Simulation summary

At the WC level, monoclinic Ge2Sc2SeTe4 (Cm) (remark: doubtful: it includes the strain energy of another functional's geometry) shows a ΔE_f of -0.76 eV per atom.
According to GGA-PBE, the (100) facet of orthorhombic In2Al3P4As (Imm2) (6.0 Å thick) has an ionisation energy of 5.54 eV.
At the GGA-PBEsol level, La substituting for Sr in BaSrSbVO6 (F-43m) (1 in 4) shows a total magnetization of the cell of 8.999 Bohr magnetons and a maximum site-projected spin moment of 1.589 Bohr magnetons.
According to LAK, hexagonal Ti3C2Ge (P63/mmc) has a density of states within about 0.4 eV of the Fermi energy of 0.285 states/eV per atom.
According to GGA-PBE, monoclinic GeSi2O6 (C2) has an a of 8.803 Å, a length of lattice vector b of 4.999 Å, a lattice constant c of 5.572 Å, a D_calc of 3.045 g/cm³, an average nearest-neighbor distance of 1.645 Å and a mean separation ⟨d⟩ between germanium and its 4 closest neighbors of 1.755 Å.
According to GGA-PBEsol, TaNb3 (Fm-3m) has a density of states within about 0.2 eV of the Fermi energy of 1.503 states/eV per atom and a mean carrier speed at the Fermi energy of 5.242 10⁵ m/s.
According to PBE+D3(BJ), a 2D form of monoclinic ordered Hf0.5Zr0.5Se3 (Pm) (2-layer slab) has an average nearest-neighbor distance of 2.571 Å, a vertical distance between the top and bottom atoms of 15.48 Å and an average interlayer spacing of 9.255 Å.
At the r²SCAN level, the (001) facet of monoclinic ordered Ge0.5Sn0.5O2 (P21/c) (5.1 Å thick) shows an E_vac − E_CBM of 6.02 eV.